{"formula": "the gas-phase ion-pair formation e⁻ + RuF2(NH2) → RuF(NH2)⁺ + F⁻ + e⁻", "xc": "r2SCAN-D4//ωB97X-D3(BJ)", "remark": "not checked against measurements; a ground state's spin is unsure", "thermochemical threshold energy at 0 K [eV]": 9.30}
{"formula": "gas-phase dissociative electron attachment e⁻ + MoMeCl2 → MoMeCl + Cl⁻", "xc": "B2GP-PLYP-D3(BJ)//ωB97X-D3(BJ)", "remark": "not checked against measurements", "thermochemical threshold energy at 0 K [eV]": 0.60}
{"formula": "gas-phase dissociative ionization e⁻ + ZrCl3(OiPr) → ZrCl2(OiPr)⁺ + Cl + 2 e⁻", "xc": "r2SCAN-D4//ωB97X-D3(BJ)", "remark": "not checked against measurements", "thermochemical threshold energy at 0 K [eV]": 11.95}
{"formula": "dissociative electron attachment to gas-phase IF₆ yielding IF₅⁻ + F", "xc": "CCSD(T)//ωB97X-D3(BJ)", "remark": "not checked against measurements", "thermochemical threshold energy at 0 K [eV]": -1.29}
{"formula": "the gas-phase ion-pair formation e⁻ + HC3N → CHCC⁻ + N⁺ + e⁻", "case": "parent molecule: cyanoacetylene", "xc": "CCSD(T)//ωB97X-D3(BJ)", "remark": "not checked against measurements; a ground state's spin is unsure", "thermochemical threshold energy at 0 K [eV]": 20.98}
{"formula": "reaction TaF₃Cl₂(g) + e⁻ → TaF₂Cl₂⁺(g) + F⁻(g) + e⁻", "xc": "r2SCAN-D4//ωB97X-D3(BJ)", "remark": "not checked against measurements", "thermochemical threshold energy at 0 K [eV]": 9.82}
{"formula": "gas-phase dissociative electron attachment e⁻ + VO(OiPr)3 → V(OiPr)3 + O⁻", "xc": "B2GP-PLYP-D3(BJ)//ωB97X-D3(BJ)", "remark": "not checked against measurements", "thermochemical threshold energy at 0 K [eV]": 5.68}
{"formula": "dissociative electron capture by gaseous GeF₂(OH) to form the GeF₂⁻ anion and neutral OH", "xc": "B2GP-PLYP-D3(BJ)//ωB97X-D3(BJ)", "remark": "not checked against measurements", "thermochemical threshold energy at 0 K [eV]": 1.21}
{"formula": "electron-impact cracking of SnCl₂(OH)₂ gas to SnCl₂(OH)⁺ + OH + 2e⁻", "xc": "B2GP-PLYP-D3(BJ)//ωB97X-D3(BJ)", "remark": "not checked against measurements", "thermochemical threshold energy at 0 K [eV]": 12.10}
{"formula": "dissociative electron attachment to gas-phase ZrH₂F₂ yielding ZrH₂F⁻ + F", "xc": "CCSD(T)//ωB97X-D3(BJ)", "remark": "not checked against measurements; a ground state's spin is unsure", "thermochemical threshold energy at 0 K [eV]": 6.23}
{"formula": "the gas-phase dissociative electron attachment e⁻ + SiMe2(NMe2)2 → SiMe(NMe2)2 + CH3⁻", "xc": "r2SCAN-D4//ωB97X-D3(BJ)", "remark": "not checked against measurements", "thermochemical threshold energy at 0 K [eV]": 3.70}
{"formula": "the gas-phase dissociative electron attachment e⁻ + Ru(CO)4(PF3) → Ru(CO)3(PF3)⁻ + CO", "xc": "B2GP-PLYP-D3(BJ)//ωB97X-D3(BJ)", "remark": "not checked against measurements", "thermochemical threshold energy at 0 K [eV]": -0.67}